Simulation summary

We ran HSE06 on the Ti3Cu2Ga (110) surface (space group #123) (film thickness 7.9 Å) and found that its electronic density of states near the Fermi level (within about 0.2 eV) is 0.759 states/eV per atom. When the (100) surface of HfCrN (space group P4/nmm) (7.7 Å film) is calculated with r2SCAN (remark: doubtful), the electron work function is 3.92 eV.